r²SCAN+rVV10 gives CsBiP2S6 [Pc] a magnetic moment of 0.0 μB per atom.